Formula	Space group	Case	Theory	Remark	Result
Fe2Sr2OS2H2	I4/mmm	-	r2SCAN	-	crystallographic density D_x 4.270 g cm⁻³; mean nearest-neighbor separation 2.341 Å; lattice parameter a 4.013 Å; length of lattice vector c 17.82 Å; H-site bond length averaged over the 4 nearest neighbours 2.455 Å
AlAuTi	F-43m	-	r2SCAN	-	crystallographic density D_x 8.080 g cm⁻³; mean nearest-neighbor separation 2.628 Å; lattice parameter a 6.068 Å; Ti-site bond length averaged over the 4 nearest neighbours 2.628 Å
ordered Zr0.5Ti0.5GeO4	Immm	-	r2SCAN	-	crystallographic density D_x 5.430 g cm⁻³; mean nearest-neighbor separation 1.924 Å; lattice parameter a 5.954 Å; b-axis length 6.444 Å; length of lattice vector c 6.573 Å; avg. distance from Ti to its 6 NNs 1.969 Å
GaSc2Y3N6	P3m1	-	PBEsol	-	crystallographic density D_x 5.691 g cm⁻³; mean nearest-neighbor separation 2.299 Å; lattice parameter a 3.292 Å; length of lattice vector c 15.87 Å; Ga-site bond length averaged over the 6 nearest neighbours 2.225 Å
CdPt3	Pm-3m	biaxial ε_∥ = -1.6%, (001) plane	r2SCAN	-	crystallographic density D_x 18.23 g cm⁻³; mean nearest-neighbor separation 2.786 Å; d_min(Pt–first shell) 2.786 Å; maximum first-shell Pt–neighbour separation r_max 2.841 Å; out-of-plane strain normal to (001) 2.257 %
ordered Ga0.25Al0.75As0.25P0.5Sb0.25	Amm2	-	HSE06	-	crystallographic density D_x 3.670 g cm⁻³; mean nearest-neighbor separation 2.430 Å; lattice parameter a 4.028 Å; b-axis length 8.062 Å; length of lattice vector c 11.40 Å; avg. distance from As to its 4 NNs 2.479 Å
ordered MgS0.5Te0.5	R3m	-	r2SCAN	-	crystallographic density D_x 3.102 g cm⁻³; mean nearest-neighbor separation 2.562 Å; lattice parameter a 4.275 Å; length of lattice vector c 42.27 Å; Mg-site bond length averaged over the 4 nearest neighbours 2.633 Å
ordered CdS0.4Se0.6	I-4m2	-	r2SCAN	-	crystallographic density D_x 5.228 g cm⁻³; mean nearest-neighbor separation 2.595 Å; lattice parameter a 4.267 Å; length of lattice vector c 30.11 Å; Cd-site bond length averaged over the 4 nearest neighbours 2.612 Å
Ag3Cs3P2	R-3m	-	r2SCAN	-	crystallographic density D_x 5.109 g cm⁻³; mean nearest-neighbor separation 2.928 Å; lattice parameter a 6.398 Å; length of lattice vector c 21.57 Å; Ag-site bond length averaged over the 2 nearest neighbours 2.446 Å
Al4InN2As3	R3m	-	r2SCAN	-	crystallographic density D_x 4.283 g cm⁻³; mean nearest-neighbor separation 2.206 Å; lattice parameter a 3.693 Å; mean distance between the Al site and its first-shell neighbors 2.293 Å
CuRh2Si2	P4/mbm	-	r2SCAN	-	crystallographic density D_x 8.274 g cm⁻³; mean nearest-neighbor separation 2.459 Å; lattice parameter a 6.877 Å; length of lattice vector c 2.763 Å; Cu-site bond length averaged over the 14 nearest neighbours 2.840 Å
ordered Pb2TeBr0.5Cl1.5	Cm	-	r²SCAN+rVV10	-	crystallographic density D_x 6.458 g cm⁻³; mean nearest-neighbor separation 2.993 Å; lattice parameter a 18.91 Å; b-axis length 4.487 Å; length of lattice vector c 7.770 Å; angle between the a and c axes of the conventional cell 97.86 °
V2Hf3CN4	P3m1	-	PBEsol	-	crystallographic density D_x 11.09 g cm⁻³; mean nearest-neighbor separation 2.177 Å; lattice parameter a 2.960 Å; length of lattice vector c 13.92 Å; Hf-site bond length averaged over the 6 nearest neighbours 2.258 Å
In2B3As2Sb3	R3m	-	r2SCAN	-	crystallographic density D_x 5.881 g cm⁻³; mean nearest-neighbor separation 2.347 Å; lattice parameter a 3.612 Å; length of lattice vector c 58.25 Å; B-site bond length averaged over the 4 nearest neighbours 2.214 Å
In4HgAs4S	R3m	-	r2SCAN	-	crystallographic density D_x 5.862 g cm⁻³; mean nearest-neighbor separation 2.594 Å; lattice parameter a 4.305 Å; length of lattice vector c 52.51 Å; In-site bond length averaged over the 4 nearest neighbours 2.629 Å
B7N4Sb3	I-4m2	-	r2SCAN	-	crystallographic density D_x 5.287 g cm⁻³; mean nearest-neighbor separation 1.911 Å; lattice parameter a 2.728 Å; length of lattice vector c 41.95 Å; Sb-site bond length averaged over the 4 nearest neighbours 2.540 Å
Ag7Co	I4/mmm	-	r2SCAN	not the ground state	crystallographic density D_x 10.12 g cm⁻³; mean nearest-neighbor separation 2.835 Å; lattice parameter a 4.076 Å; length of lattice vector c 16.08 Å; Ag-site bond length averaged over the 12 nearest neighbours 2.874 Å
Au2GeSSe2	Cmc21	-	r2SCAN	-	crystallographic density D_x 6.631 g cm⁻³; mean nearest-neighbor separation 2.348 Å; lattice parameter a 13.35 Å; b-axis length 8.248 Å; length of lattice vector c 5.972 Å; Au-site bond length averaged over the 4 nearest neighbours 2.718 Å
SnMnCu2OSe3	Cm	-	r2SCAN	-	crystallographic density D_x 5.629 g cm⁻³; mean nearest-neighbor separation 2.192 Å; lattice parameter a 7.799 Å; b-axis length 7.785 Å; length of lattice vector c 6.620 Å; angle between the a and c axes of the conventional cell 125.6 °
Ag6Mg2B	Fm-3m	-	r2SCAN	-	crystallographic density D_x 7.768 g cm⁻³; mean nearest-neighbor separation 2.367 Å; lattice parameter a 8.454 Å; mean distance between the Ag site and its first-shell neighbors 2.189 Å
TiMo2V	F-43m	-	r2SCAN	-	crystallographic density D_x 7.997 g cm⁻³; mean nearest-neighbor separation 2.696 Å; lattice parameter a 6.227 Å; Mo-site bond length averaged over the 8 nearest neighbours 2.696 Å
WAuNi2	I-4m2	-	r2SCAN	-	crystallographic density D_x 15.55 g cm⁻³; mean nearest-neighbor separation 2.582 Å; lattice parameter a 3.652 Å; length of lattice vector c 7.979 Å; Au-site bond length averaged over the 12 nearest neighbours 2.664 Å
GaLiSi	P63/mmc	-	HSE06	-	crystallographic density D_x 3.092 g cm⁻³; mean nearest-neighbor separation 2.588 Å; lattice parameter a 4.073 Å; length of lattice vector c 7.833 Å; Li-site bond length averaged over the 12 nearest neighbours 3.060 Å
Al3W8C	P422	-	r2SCAN	-	crystallographic density D_x 15.05 g cm⁻³; mean nearest-neighbor separation 2.439 Å; lattice parameter a 5.945 Å; length of lattice vector c 4.880 Å; avg. distance from Al to its 10 NNs 2.558 Å; avg. distance from C to its 10 NNs 2.439 Å
YSAt	P21/m	-	r2SCAN	-	crystallographic density D_x 4.877 g cm⁻³; mean nearest-neighbor separation 2.855 Å; lattice parameter a 7.273 Å; b-axis length 4.237 Å; length of lattice vector c 7.386 Å; angle between the a and c axes of the conventional cell 98.06 °
GaIr2Zr	I4/mmm	-	r2SCAN	-	crystallographic density D_x 14.33 g cm⁻³; mean nearest-neighbor separation 2.760 Å; lattice parameter a 4.199 Å; length of lattice vector c 7.169 Å; Zr-site bond length averaged over the 12 nearest neighbours 2.830 Å
BaSrSn2N4	I-4	-	r2SCAN	-	crystallographic density D_x 6.041 g cm⁻³; mean nearest-neighbor separation 2.224 Å; lattice parameter a 6.024 Å; length of lattice vector c 7.853 Å; avg. distance from Ba to its 4 NNs 2.720 Å; avg. distance from Sr to its 4 NNs 2.613 Å
BaAuO2	C2/m	-	r2SCAN	doubtful: two programs disagree under PBEsol	crystallographic density D_x 8.422 g cm⁻³
NaSr2O2Br	R-3m	-	r2SCAN	-	crystallographic density D_x 3.623 g cm⁻³; mean nearest-neighbor separation 2.426 Å; lattice parameter a 3.927 Å; length of lattice vector c 31.94 Å; Na-site bond length averaged over the 2 nearest neighbours 2.157 Å
GaB3N4	P-43m	-	r2SCAN	-	crystallographic density D_x 4.572 g cm⁻³; mean nearest-neighbor separation 1.651 Å; lattice parameter a 3.859 Å; avg. distance from B to its 4 NNs 1.627 Å; avg. distance from Ga to its 4 NNs 1.820 Å
Sc2IrCo	Fm-3m	-	r2SCAN	-	crystallographic density D_x 8.757 g cm⁻³; mean nearest-neighbor separation 2.759 Å; lattice parameter a 6.372 Å; Co-site bond length averaged over the 8 nearest neighbours 2.759 Å
AgCNTe	Pnnm	-	HSE06	-	crystallographic density D_x 3.917 g cm⁻³; mean nearest-neighbor separation 1.654 Å; lattice parameter a 7.857 Å; b-axis length 11.95 Å; length of lattice vector c 4.723 Å; mean distance between the Te site and its first-shell neighbors 2.037 Å